DFT results

Crystal	Symmetry	System	Method	Energy relative to the unstrained cell [meV/atom]	Mean in-plane stress, positive in tension [GPa]
MgSe3Te2Zn4	Cm	(001) biaxial strain, ε = -2%	r2SCAN	5.501	-1.735